First-principles data

r2SCAN predicts that interstitial Be in TiC (space group Fm-3m) has a Bader charge on Be of 1.57 e, a local magnetic moment on Be of 0 μB, a relaxation volume of 8.1 Å3, a d_min(Be-C) of 1.81 angstrom and a d_min(Be-Ti) of 2.09 angstrom. r2SCAN predicts that a defect pair of the Be interstitial and In replacing Ga in Ga1 N1 (charge +2, atom: Be with 3 N at 1.63 to 1.67 Å and 5 Ga at 2.24 to 2.57 Å, part of the defect) has a net Bader charge on Be in the ground state of 1.68 e. r2SCAN predicts that a defect pair of F replacing O and F replacing O in wurtzite BeO (in the q = -2 charge state) (remark: leaves out electrons in basins with no nucleus) has a Bader charge of one Be atom 1.3 Å from the defect center of 1.58 e, a Bader charge of one Be atom 1.5 Å from the defect center of 1.56 e, a Bader charge of one Be atom 2.0 Å from the defect center of 1.75 e, a Bader charge of one Be atom 2.4 Å from the defect center of 1.72 e, a Be QTAIM charge (single atom, 2.5 Å from the defect centre, lower-valued of 2 site types there) of 1.60 e and a partial charge q from Bader analysis of one Be atom 2.5 Å away from the defect center, the higher in signed value of 2 types there of 1.68 e.